First-principles data

We ran r2SCAN on Pt2Mn (I41/amd) and found that its modulus of rigidity is 89 GPa and its Young modulus is 234 GPa.
We ran r2SCAN on TaSc16Bi15S48 (R3) and found that its formation energy from the elements is -1.28 eV atom⁻¹.
We ran the study of doping limits (r2SCAN, against HSE06's band edges) on AlInS3 (P61) and found that its n-type doping limit (E_CBM − EF) is 0.19 eV and its p-type doping limit above the VBM is 0.85 eV.
We ran r2SCAN+rVV10 on SnC2O4 (stannous oxalate) (C2/c) and found that its net magnetic moment μ is 0.00 μB/atom.
When GeO (germanium(II) oxide) (P212121) is calculated with HSE06 with spin-orbit coupling, the calculated energy gap is 1.63 eV.
We ran r2SCAN+rVV10 on LiTcSn4 (I4/mcm) and found that its area fraction of {001} facets in the Wulff shape is 13.4 %.
When SnCa3F2 (Cmcm) is calculated with HSE06, the calculated direct band gap is 1.45 eV, the calculated SOC-corrected band gap is 1.37 eV, the D_calc is 3.32 g/cm³ and the ΔE vs. competing phases is 19 meV atom⁻¹.
We ran r2SCAN on a (001) slab of Ru2Nd3B2N3 (I4/mmm) and found that its E_surf is 1.05 J/m2.
We ran r2SCAN on the (111) surface of BaPd2Zn2 (Fddd) (remark: on (111), S next to Ba, H to Pd) and found that its r2SCAN H2S* dissociation barrier is 0.04 eV.
When Rb2UO4 (rubidium uranate) (I4/mmm) is calculated with r2SCAN, the formation energy from the elements is -2.84 eV atom⁻¹. When it is measured, the formation enthalpy is -1922.7 kJ/mol (298.15 K, solution calorimetry).
We ran r2SCAN on CoAsS (cobalt arsenic sulfide) (P213) and found that its calculated energy gap is 1.13 eV. When CoAsS (cobaltite, Pca21) is measured, the band gap is 0.75 eV (298 K).
When the (10-11) surface of hcp Al (P63/mmc) is calculated with r2SCAN, the E_surf is 0.94 J/m2. As measured, Al (Fm-3m) has a mean surface energy of 1.08 J/m² (solid at melting point).
When Nb15RuN16 (Fmm2) is calculated with r2SCAN (remark: the magnetic order is undecided), the largest atom-resolved magnetic moment is 1.60 Bohr magnetons, the magnetisation μ0M is 0.00 T, the spin polarization ratio at the Fermi energy (absolute value) is 0.00 % and the energy by which FM order is favored over the best competing order is -1 meV per magnetic atom.
When N2S4O2 (P-1) is calculated with r2SCAN+rVV10, the net magnetic moment μ is 0.00 μB/atom.
We ran r2SCAN on Au2InAl (P21/m) and found that its net magnetic moment μ is 0.00 μB/atom.
When ScCoPO (P4/nmm) is calculated with r2SCAN (remark: the magnetic order is undecided), the net magnetic moment μ is 0.11 μB/atom.
When Sn8Cd7HfSb8As8 (P1) is calculated with r2SCAN+rVV10, the bulk modulus B0 is 49 GPa.
We ran r2SCAN on Lu7Y8MnO16(O2)8 (P1) and found that its modulus of rigidity is 64 GPa and its Young modulus is 167 GPa.
We ran r2SCAN on cobalt in an interstitial position (Co_i) in tetragonal cadmium diphosphide (remark: with the framework broken) and found that its E_bind (single Co interstitial) is -1.42 eV.
When Sr2AlNbO6 (Fm-3m) is calculated with r2SCAN+rVV10, the formation energy from the elements is -3.38 eV atom⁻¹.
When a (20-23) slab of V2GeC (P63/mmc) is calculated with r2SCAN, the E_surf is 2.10 J/m2.
When Gd4Na5Si4O16F (I-4) is calculated with HSE06, the calculated energy gap is 6.51 eV.
When IrBiS (P213) is calculated with r2SCAN, the bulk modulus B0 is 137 GPa.
We ran r2SCAN on a (110) slab of CsCl-type FeTi (remark: on (110), O next to Fe and Ti, H to Fe) and found that its r2SCAN H2O* dissociation barrier is 0.11 eV and its r2SCAN transition-state energy for H2O dissociation is -0.686 eV.
When ScFeSi (Pnma) is calculated with r2SCAN+rVV10, the formation energy from the elements is -0.62 eV atom⁻¹.
When a (110) slab of AlAu2 (Pnma) is calculated with r2SCAN, the E_surf is 0.91 J/m2.
We ran r2SCAN+rVV10, averaged at 300 K on Mo2AgSbO8 (C2/m) and found that its ⟨mh*⟩ is 1.79 m_e.
When hydrogen in an interstitial position (H_i) in PbCl2-type tin(II) chloride is calculated with r2SCAN+rVV10, against HSE06's band edges, the depth of the defect's deepest level from the nearer band edge is 1.81 eV, the donor ionisation energy (EC − ED) is 1.81 eV, the defect acceptor level above the valence band edge is 2.09 eV and the formation energy of H_i⁺ at the VBM is -0.38 eV.
We ran r2SCAN+U on orthorhombic perovskite yttrium cobaltite and found that its formation energy from the elements is -2.59 eV atom⁻¹.
When a (001) slab of In2CdF4 (I4/mmm) is calculated with r2SCAN+rVV10, the semilocal electron affinity χ = E_vac − EC is 3.71 eV and the ionisation energy I at the semilocal level is 4.61 eV.
We ran r2SCAN+rVV10 on interstitial Ag in Zn2TeSe (R3m) (remark: may include the filling of a band) and found that its E_bind (single Ag interstitial) is -2.31 eV.
We ran r2SCAN on CeK2O3 (C2/m) and found that its net magnetic moment μ is 0.00 μB/atom.